| Formula | Case | Method | Remark | log10 of the gas-surface reaction rate in s⁻¹ per free site at a reactant gas pressure of 1 Torr and 300 °C | log10 of the gas-surface reaction rate in s⁻¹ per free site at a reactant gas pressure of 1 Torr and 400 °C | log10 of the gas-surface reaction rate in s⁻¹ per free site at a reactant gas pressure of 1 Torr and 500 °C | log k (base 10, s⁻¹) referenced to the adsorbed state, T = 300 °C | log k (base 10, s⁻¹) referenced to the adsorbed state, T = 400 °C | log k (base 10, s⁻¹) referenced to the adsorbed state, T = 500 °C |
|---|---|---|---|---|---|---|---|---|---|
| Ge(001)-(2×1)-H surface | reaction Si3H8(g) + H* → SiH3* + Si2H6(g) (exchange with a surface group; the two bonds swap partners) at a surface Sn atom next to Ge, 2.56 nm² surface cell | transition-state theory on HSE06-D3(BJ)//r²SCAN+rVV10 | not checked against measurements | -10.1 | -8.4 | -7.1 | -3.5 | -1.0 | 0.8 |